Formula	Symmetry	Case	Functional	Result
ordered CdS0.5Se0.5	P3m1, trigonal	-	DFT-LDA	lowest ω_opt(Γ) (< 0 if imaginary) 38.49 1/cm
L10 NiFe	P4/mmm	-0.8% uniaxial strain along [001]	DFT (PBEsol)	lowest ω_opt(Γ) (< 0 if imaginary) 215.3 1/cm
L12 NiAu3	Pm-3m	-	DFT (r2SCAN)	lowest ω_opt(Γ) (< 0 if imaginary) 83.86 1/cm
ordered In2S2.5Se0.5	C2, monoclinic	-	DFT-LDA	lowest ω_opt(Γ) (< 0 if imaginary) 59.06 1/cm
ordered SnS0.25Se0.75	P4/mmm, tetragonal	-	PET-OMAD-S (machine-learned potential)	lowest ω_opt(Γ) (< 0 if imaginary) -51.61 1/cm
ordered Mg0.5Zn0.5Se	P3m1, trigonal	ε_biax = +0.8% in the (0001) plane	DFT (PBE)	lowest ω_opt(Γ) (< 0 if imaginary) 53.44 1/cm; average ε_∞ 5.888
SrCaZr2O6	P4/mmm, tetragonal	-	DFT (PBE)	lowest ω_opt(Γ) (< 0 if imaginary) -147.3 1/cm
rock-salt strontium monotelluride	-	ε_biax = +0.8% in the (001) plane	DFT (r2SCAN)	lowest ω_opt(Γ) (< 0 if imaginary) 110.2 1/cm
Mn2FePt	P4/mmm, tetragonal	-	SevenNet-0 (machine-learned potential)	lowest ω_opt(Γ) (< 0 if imaginary) 69.82 1/cm
ordered Ge0.5Si0.5C	R3m, rhombohedral	lattice parameters set to SnSiC2 values	BLYP	lowest ω_opt(Γ) (< 0 if imaginary) 201.9 1/cm
hcp elemental cadmium	P63/mmc, hexagonal	-	DFT (PBEsol)	lowest ω_opt(Γ) (< 0 if imaginary) 37.70 1/cm
In2AlAs2Sb	P3m1, trigonal	at a pressure of 3 GPa	PET-MAD-S 1.6 (machine-learned potential)	lowest ω_opt(Γ) (< 0 if imaginary) 31.83 1/cm
AgIn4	Ccce, orthorhombic	-	MACE-MPA-0 (machine-learned potential)	lowest ω_opt(Γ) (< 0 if imaginary) 26.71 1/cm
CdI2-type palladium ditelluride	-	-	RPBE	lowest ω_opt(Γ) (< 0 if imaginary) 72.01 1/cm
zinc-blende indium monophosphide	-	-1.5% [110] uniaxial strain, lateral dimensions fixed	GFN1-xTB (tight binding)	lowest ω_opt(Γ) (< 0 if imaginary) 340.3 1/cm
LaYO3	P3m1	-	DFT (PBEsol)	lowest ω_opt(Γ) (< 0 if imaginary) 119.6 1/cm; average ε_∞ 4.714; orientationally averaged refractive index in the long-wavelength limit 2.171; birefringence Δn (n_e − n_o) -0.039
B2 VRu	Pm-3m, cubic	ε_biax = +2% in the (001) plane	DFT (PBE)	lowest ω_opt(Γ) (< 0 if imaginary) 65.86 1/cm
2H-GaCuO2	P63/mmc, hexagonal	-	DFT (PBE)	lowest ω_opt(Γ) (< 0 if imaginary) 50.76 1/cm; average ε_∞ 5.799; orientationally averaged refractive index in the long-wavelength limit 2.408
In4Te2SeS	P3m1, trigonal	-	PET-OMat-S+D3(BJ) (machine-learned potential)	lowest ω_opt(Γ) (< 0 if imaginary) 17.14 1/cm
YSc2N3	Immm, orthorhombic	-	DFT (PBE)	lowest ω_opt(Γ) (< 0 if imaginary) 119.6 1/cm
MnCoPtNi	Pmmm, orthorhombic	-	PET-OMat-S (machine-learned potential)	lowest ω_opt(Γ) (< 0 if imaginary) 143.4 1/cm
PdAu	R-3m, rhombohedral	+2.4% biaxial strain parallel to (0001), zero out-of-plane strain	DFT (PBEsol)	lowest ω_opt(Γ) (< 0 if imaginary) 81.88 1/cm
Ge2ZrSnO6	R3m, rhombohedral	-	MACE-MPA-0+D3(BJ) (machine-learned potential)	lowest ω_opt(Γ) (< 0 if imaginary) 71.76 1/cm
Zn4SSe2Te	Amm2, orthorhombic	-	Stillinger-Weber (force field)	lowest ω_opt(Γ) (< 0 if imaginary) 79.06 1/cm
Cs2HF	R-3m	+2.4% uniaxial strain along [0001]	DFT (PBE)	lowest ω_opt(Γ) (< 0 if imaginary) 35.30 1/cm
AuSbAsI	R3m, rhombohedral	-	PET-MAD-S 1.6 (machine-learned potential)	lowest ω_opt(Γ) (< 0 if imaginary) 49.09 1/cm
CaNdV2O5	P4/mmm	-	PET-OMat-S (machine-learned potential)	lowest ω_opt(Γ) (< 0 if imaginary) -126.3 1/cm
AsPS3	C2/m, monoclinic	-	PET-OMAD-S+D3(BJ) (machine-learned potential)	lowest ω_opt(Γ) (< 0 if imaginary) 69.27 1/cm
YLuO3	P3m1, trigonal	-	AM05	lowest ω_opt(Γ) (< 0 if imaginary) 119.5 1/cm
Y6ScAlN8	C2/m, monoclinic	-	PET-OMAD-S (machine-learned potential)	lowest ω_opt(Γ) (< 0 if imaginary) -52.44 1/cm
ordered AlSb0.75P0.25	P-43m, cubic	-3% biaxial strain parallel to (001), zero out-of-plane strain	DFT (PBEsol)	lowest ω_opt(Γ) (< 0 if imaginary) 52.64 1/cm
Al6P2As3Sb	Cm	+1.6% uniaxial strain along [001]	GFN1-xTB (tight binding)	lowest ω_opt(Γ) (< 0 if imaginary) 49.22 1/cm